Calculated properties

LAK on r2SCAN geometries predicts that an O atom (bonded to 1 In and 2 Ga at 1.84 to 2.04 Å) in a-In-Ga-O (cation ratio In:Ga = 2:1) (pristine structure from quench run 6) (remark: such values missed their lab check; a learned potential made the glass) has a quadrupole coupling C_Q of ¹⁷O of 5.06 MHz.

binary-encounter-Bethe (BEB) theory on G0W0 levels//ωB97X-D3(BJ) predicts that gaseous Zr(OtBu)3 (name: tris(tert-butoxo)zirconium) (remark: not checked against measurements) has a total electron-impact ionization cross section at 8 eV of 0.565 Å², a total electron-impact ionization cross section at 10 eV of 1.07 Å², a total electron-impact ionization cross section at 12 eV of 2.47 Å², a total electron-impact ionization cross section at 15 eV of 6.84 Å², a total electron-impact ionization cross section at 20 eV of 17.1 Å² and a total electron-impact ionization cross section at 30 eV of 31.6 Å².

rev-vdW-DF2 gives SiHN(C(CH3)(NCH3))(CH3)/NiSi(010) (Ni/Si-terminated, b < a < c) a C-C bond length within the adsorbate of 1.53 Å, a N-Si bond length within the adsorbate of 1.79 Å and a Si-H bond length within the adsorbate of 1.50 Å.

DFT-r2SCAN gives the 14 O atoms (those within 4 Å of the defect) at an O vacancy (charge 0; the missing O was bonded to 1 Ga and 3 Zn; nearest metals Zn at 1.5 Å, Ga at 2.2 Å, Zn at 2.4 Å, Zn at 2.6 Å and Ga at 3.1 Å) in amorphous In-Ga-Zn oxide (In:Ga:Zn = 1:3:6) (remark: not checked against measurements; a learned potential made the glass; it may ionize in a larger cell) a mean initial-state O 1s binding-energy shift (relative to the same atoms without the defect) of 0.00 eV.

DFT-r2SCAN gives In substituted at the Ti position in non-crystalline TiB2 (averaged over the different sites) (remark: not checked against measurements; a learned potential made the glass) a substitution energy (against bulk In and bulk Ti) of 3.91 eV.

HSE06-D3(BJ)//r2SCAN+rVV10 gives the reaction O-BEt2* + NH3 → O-BEt(NH2)* + C2H6 (co-reactant's ligand exchange; following O-H* + BEt3 → O-BEt2* + C2H6; the grafted B is bonded to one O of the surface) on hydroxylated α-cristobalite SiO2(101) (single silanols, 4.9 OH/nm²) (1.63 nm² surface cell) a lowest unoccupied level of the slab (after the step, with any gaseous product gone, relative to vacuum) of -1.17 eV.

DFT-r2SCAN gives AlAs (F-43m) with Te on 1.56% of the As sites (3.4×10²⁰ cm⁻³) (periodic array of neutral dopants, at the undoped r2SCAN lattice) (remark: the same calculation in HSE06 missed its lab check) a change from spin-orbit coupling in the optical effective mass (undoped host with as many electrons in rigid bands) of 0.0 %.

RPBE//rev-vdW-DF2 predicts that the reaction HCOOH* → HCO* + OH* on Ru(0001) precovered with 1.3 dmbd per nm² (1.59 nm² cell, dmbd: 2,3-dimethylbutadiene) (remark: not checked against measurements; an adsorbed state may be short-lived) has a reaction energy (each species adsorbed separately) of -0.03 eV.